Calculated properties

* rhombohedral AcI₆K₂Rb in R3: r2SCAN+rVV10 Rb 4p PDOS per atom integrated over occupied states 6.0, normalized first moment of the occupied Rb 4p projected density of states about the VBM -9.46 eV, K 3p PDOS per atom integrated over occupied states 6.0, normalized first moment of the occupied K 3p projected density of states about the VBM -12.31 eV, Ac 6d PDOS per atom integrated over occupied states 1.7, Ac 5f PDOS per atom integrated over occupied states 0.5